## BaCoTe3 (space group P4mm)
DFT-r2SCAN results
max. atomic moment: 1.73 μ_B
saturation magnetization: 0.00 T
magnitude of the spin polarisation P at the Fermi energy: 0.00 %
energy by which FM order is favored over the best competing order: -102 meV per magnetic atom

## Co2GeSn2 (space group P-3m1)
DFT-r2SCAN results
remark: the magnetic order is undecided
max. atomic moment: 0.17 μ_B
saturation magnetization: 0.00 T
magnitude of the spin polarisation P at the Fermi energy: 0.00 %
energy by which FM order is favored over the best competing order: 0.0 meV per magnetic atom

## Ga2Ir3Mn (space group P-3m1)
DFT-r2SCAN results
max. atomic moment: 3.83 μ_B
saturation magnetization: 0.00 T
magnitude of the spin polarisation P at the Fermi energy: 0.00 %
energy by which FM order is favored over the best competing order: -33 meV per magnetic atom

## CoFO2Sr (space group P4/nmm)
r2SCAN+U results
remark: the magnetic order is undecided
max. atomic moment: 2.72 μ_B
saturation magnetization: 0.00 T

## Cl4Cu2FK (space group P-1)
DFT-r2SCAN results
max. atomic moment: 0.62 μ_B
saturation magnetization: 0.00 T

## CaMn3Na2O18Si6 (space group P1)
r2SCAN+U results
max. atomic moment: 4.02 μ_B
saturation magnetization: 0.00 T
energy by which FM order is favored over the best competing order: -2 meV per magnetic atom

## Co2RhSb3 (space group Pmn21)
r2SCAN+rVV10 results
remark: the magnetic order is undecided
max. atomic moment: 1.99 μ_B
saturation magnetization: 0.30 T
magnitude of the spin polarisation P at the Fermi energy: 30 %
energy by which FM order is favored over the best competing order: 0.0 meV per magnetic atom

## B2Fe2RuY (space group R-3m)
DFT-r2SCAN results
max. atomic moment: 2.13 μ_B
saturation magnetization: 0.65 T
magnitude of the spin polarisation P at the Fermi energy: 43 %
energy by which FM order is favored over the best competing order: 15 meV per magnetic atom

## Mg4O5V (space group R-3m)
r2SCAN+U results
max. atomic moment: 2.16 μ_B
saturation magnetization: 0.00 T
energy by which FM order is favored over the best competing order: -325 meV per magnetic atom

## AgGe4Mn5 (space group Pmm2)
DFT-r2SCAN results
remark: the magnetic order is undecided
max. atomic moment: 3.86 μ_B
saturation magnetization: 0.01 T
magnitude of the spin polarisation P at the Fermi energy: 2 %
energy by which FM order is favored over the best competing order: -32 meV per magnetic atom

## KN12NbSr5Ti4V (space group P4mm)
DFT-r2SCAN results
max. atomic moment: 0.44 μ_B
saturation magnetization: 0.00 T
magnitude of the spin polarisation P at the Fermi energy: 0.00 %
energy by which FM order is favored over the best competing order: -50.7 meV per magnetic atom

## Mn2Te4Ti (space group Cmmm)
DFT-r2SCAN results
max. atomic moment: 4.38 μ_B
saturation magnetization: 0.00 T
magnitude of the spin polarisation P at the Fermi energy: 0.00 %
energy by which FM order is favored over the best competing order: -9 meV per magnetic atom

## Zn2MnWS6 (space group C2/m)
r2SCAN+rVV10 results
max. atomic moment: 3.48 μ_B
saturation magnetization: 0.03 T
magnitude of the spin polarisation P at the Fermi energy: 9 %
energy by which FM order is favored over the best competing order: -74 meV per magnetic atom

## AgAsInO5 (space group P2_1/m)
r2SCAN+rVV10 results
max. atomic moment: 0.38 μ_B
saturation magnetization: 0.00 T

## FeNi2Re (space group P4/mmm)
DFT-r2SCAN results
remark: the magnetic order is undecided
max. atomic moment: 2.68 μ_B
saturation magnetization: 0.00 T
magnitude of the spin polarisation P at the Fermi energy: 0.00 %
energy by which FM order is favored over the best competing order: -110.4 meV per magnetic atom

## FeNbO2F4 (space group P-3)
r2SCAN+U+rVV10 results
remark: the magnetic order is undecided
max. atomic moment: 4.09 μ_B
saturation magnetization: 0.19 T
energy by which FM order is favored over the best competing order: -93 meV per magnetic atom

## sodium cuprate(III) (NaCuO2) (space group Fd-3m)
DFT-HSE06 results
max. atomic moment: 1.05 μ_B
saturation magnetization: 0.59 T
energy by which FM order is favored over the best competing order: 29 meV per magnetic atom

## AlCoMgMnO6 (space group R-3)
DFT-r2SCAN results
max. atomic moment: 2.57 μ_B
saturation magnetization: 0.00 T
energy by which FM order is favored over the best competing order: -35 meV per magnetic atom

## VMoAlGe3 (space group C2)
DFT-r2SCAN results
remark: the magnetic order is undecided
max. atomic moment: 1.06 μ_B
saturation magnetization: 0.16 T
magnitude of the spin polarisation P at the Fermi energy: 60 %
energy by which FM order is favored over the best competing order: 0.0 meV per magnetic atom

## Bi3Ca3Rh (space group Immm)
DFT-r2SCAN results
remark: the magnetic order is undecided
max. atomic moment: 0.49 μ_B
saturation magnetization: 0.03 T
magnitude of the spin polarisation P at the Fermi energy: 18 %
energy by which FM order is favored over the best competing order: 0.0 meV per magnetic atom

## CuF6ScSr (space group P1)
DFT-r2SCAN results
remark: the magnetic order is undecided
max. atomic moment: 0.76 μ_B
saturation magnetization: 0.04 T
magnitude of the spin polarisation P at the Fermi energy: 2 %
energy by which FM order is favored over the best competing order: 0.0 meV per magnetic atom

## CoO6SnY2 (space group R-3m)
r2SCAN+U+rVV10 results
max. atomic moment: 2.38 μ_B
saturation magnetization: 0.00 T
energy by which FM order is favored over the best competing order: -5 meV per magnetic atom

## Mn2N3W (space group Cm)
DFT-r2SCAN results
max. atomic moment: 3.64 μ_B
saturation magnetization: 0.00 T
energy by which FM order is favored over the best competing order: -284 meV per magnetic atom

## SrCuO2 (space group Cmcm)
DFT-r2SCAN results
max. atomic moment: 0.50 μ_B
saturation magnetization: 0.00 T
energy by which FM order is favored over the best competing order: -87 meV per magnetic atom